With DFT-LDA, we obtain for a Cl-on-Te substitution (Cl_{Te}) (7-fold site) in La7PdRuTe2 in Cm (16.7% Cl) an average DOS within approximately ±0.4 eV of the Fermi level of 1.047 states/eV per atom.
With GGA-PBEsol, we obtain for C2SiTa in P3m1 an average DOS within approximately ±0.4 eV of the Fermi level of 0.400 states/eV per atom.
Calculations on stage-1 C6Li (under -3% of biaxial strain in the (0001) plane) with PW91 yield an average DOS within approximately ±0.4 eV of the Fermi level of 0.162 states/eV per atom.
Calculations on Pt3SSe4Te in Cm with vdW-DF-C09 yield an average DOS within approximately ±0.4 eV of the Fermi level of 0.281 states/eV per atom.
Calculations on ordered NbWS0.5Se3.5 in Pm with r2SCAN+D3(BJ) (remark: doubtful) yield an average DOS within approximately ±0.4 eV of the Fermi level of 0.347 states/eV per atom.
With r²SCAN, we obtain for a neutral Ni-on-Al antisite (next to 8 Al and 4 Ni) in NiAl5 in P2/m (36-atom cell) an average DOS within approximately ±0.4 eV of the Fermi level of 0.347 states/eV per atom.
With GGA-PBEsol, we obtain for Al4Ga4NPSb6 in I-42m an average DOS within approximately ±0.4 eV of the Fermi level of 0.125 states/eV per atom and a ΔE_mix vs. P-4m2 Ga2Al2PSb3 and P-4m2 Ga2Al2NSb3 of -23.41 meV/atom.
With GGA-PBEsol, we obtain for Si substituting for Al (site 4 of 5) in WMoAl10 in P312 (1 in 30) an average DOS within approximately ±0.4 eV of the Fermi level of 0.213 states/eV per atom.
Calculations on ordered Hf0.4Zr0.6N in Immm with r²SCAN yield an average DOS within approximately ±0.4 eV of the Fermi level of 0.290 states/eV per atom.
With rev-vdW-DF2, we obtain for Ga substituting for Si (next to 2 Nb, 6 Si and 4 Ta) in NbTaSi2 in Pmm2 (6.25% Ga) an average DOS within approximately ±0.4 eV of the Fermi level of 0.428 states/eV per atom.
With DFT-LDA, we obtain for rock-salt InSe in Fm-3m an average DOS within approximately ±0.4 eV of the Fermi level of 0.423 states/eV per atom.
With DFT-LDA, we obtain for NbWMo2S8 in P-6m2 an average DOS within approximately ±0.4 eV of the Fermi level of 0.185 states/eV per atom.
Calculations on a neutral Sn monovacancy (V_{Sn}) in antiperovskite CSc3Sn (35-atom cell) with GGA-PBEsol yield an average DOS within approximately ±0.4 eV of the Fermi level of 0.618 states/eV per atom.
With GGA-PBEsol, we obtain for Al substituting for Si (next to 3 Hf, 4 Si and 1 Ti) in HfTiSi4 in C2/m (6.25% Al) an average DOS within approximately ±0.4 eV of the Fermi level of 0.258 states/eV per atom.
With r²SCAN, we obtain for a Ga-on-Si substitution (Ga_{Si}) (site 2 of 4) in C5GeSi6 in Pmm2 (4.17% Ga) an average DOS within approximately ±0.4 eV of the Fermi level of 0.051 states/eV per atom.
Calculations on ordered In0.5Al0.5P0.5Sb0.5 in R3m with PBE+D3 yield an average DOS within approximately ±0.4 eV of the Fermi level of 0.101 states/eV per atom.
Calculations on BiPtSb in R3 with TPSS yield an average DOS within approximately ±0.4 eV of the Fermi level of 0.274 states/eV per atom.
Calculations on a Cs-on-Ba substitution (Cs_{Ba}) in Ag2Ba2BiP in P-6m2 (25% Cs) with PBE+D4 yield an average DOS within approximately ±0.4 eV of the Fermi level of 0.206 states/eV per atom.
Calculations on MoN2Ti in P-3m1 with GGA-PBE yield an average DOS within approximately ±0.4 eV of the Fermi level of 0.342 states/eV per atom.
Calculations on O substituting for N (next to 3 Hf and 3 Zr) in HfZrTiN3 in P3m1 (1 in 12) with GGA-PBE yield an average DOS within approximately ±0.4 eV of the Fermi level of 0.365 states/eV per atom.
Calculations on Ta3NbV2N6 in P3 with TPSS yield an average DOS within approximately ±0.4 eV of the Fermi level of 0.186 states/eV per atom.
Calculations on a neutral Si monovacancy (V_{Si}) in ordered NiSi0.25Ge0.75 in Pm (32-atom cell) with GGA-PBEsol yield an average DOS within approximately ±0.4 eV of the Fermi level of 0.333 states/eV per atom.
Calculations on α-Zr with LAK yield an average DOS within approximately ±0.4 eV of the Fermi level of 0.852 states/eV per atom.
With r²SCAN, we obtain for Al substituting for Ge in WMoGe2Si2 in Cmmm (1 in 12) an average DOS within approximately ±0.4 eV of the Fermi level of 0.165 states/eV per atom.